Calculated properties

When CdSb$_{4}$Sn$_{2}$Zn in #82 is calculated with WC, the bulk modulus is 44 GPa.
We ran PET-OMat-S (machine-learned potential) on Ag$_{2}$BeGeS$_{4}$ in #82 and found that its bulk modulus is 65 GPa.